compound  system  theory  remark  activation energy from the adsorbed state [eV]  apparent barrier (transition state vs. separated reactants) [eV]
a-SiO₂ (4.1 OH/nm²)  reaction O-H* + SiMe3(NMe2) → O-SiMe3* + HNMe2 (SiMe3(NMe2) = (dimethylamino)trimethylsilane), 1.45 nm² surface unit cell  rev-vdW-DF2//r2SCAN+rVV10  r2SCAN+rVV10 missed its lab check on barriers; one patch of a glass that a learned potential made; the saddle may be that of another motion; the slab has a lower form  0.61  -0.45